| Compound | Symmetry | Case | Method | Result |
|---|---|---|---|---|
| TiNbC2 | P4/mmm | (110) surface, 4.4 Å film | PBE | work function Φ 3.66 eV |
| In2TeSe | P63mc, hexagonal | - | PBEsol+D3 | B0 32 GPa |
| In9AlGa2N12 | P31m, trigonal | - | PBEsol | formation energy from the elements -0.20 eV per atom |
| Mg4H2O5 | P-3m1, trigonal | neutral V_O defect (site 3 of 3), 44-atom cell | PBE+D3(BJ) | mean outward NN displacement Δr around the defect 0.011 Å; largest host-atom relaxation distance 0.014 Å |
| LiGaS2 | Pna21 | (010) surface, 15.8 Å film | PBEsol | valence band maximum below the vacuum level 6.39 eV |
| HgZnSeTe | P3m1, trigonal | (11-20) surface, 6.5 Å film | LAK | valence band maximum below the vacuum level 5.70 eV |
| HfTi3Si8 | Amm2, orthorhombic | In_Si defect (next to 2 Hf, 6 Si and 4 Ti), 6.25% In | PBE | average DOS within approximately ±0.4 eV of the Fermi level 0.295 states/eV per atom |
| iron palladium | R-3m, rhombohedral | (11-20) surface, 8.0 Å film | SevenNet-l3i5 (machine-learned potential) | surface formation energy 1.48 J m-2 |